DFT-PBEsol predicts that Li₈SO₃ (Pm3̄m, cubic) (remark: doubtful: the cell and its end members may not have kept one structure) has a mixing energy relative to Li₂O and Li₂S in the Fm3̄m structure of 111.9 meV/atom.
DFT-PBEsol predicts that Li8S3O (Pm-3m) (remark: doubtful: the cell and its end members may not have kept one structure) has a mixing energy relative to Li₂O and Li₂S in the Fm3̄m structure of 79.46 meV/atom.